Simulation summary

PBEsol+U+SOC run on Cl8FeLi6 Suzuki phase, Br substituting for Cl (6-fold site), 6.25% Br-doped (remark: doubtful: the cells may be in different spin or electronic states, so their differences needn't come from the stated change) finished: largest orbital moment on one atom, in size = 0.110 μB
PBEsol+SOC run on CsInVCl6 (P312), (11-20) surface, 9.8 Å film (remark: not the ground state) finished: largest orbital moment on one atom, in size = 0.054 μB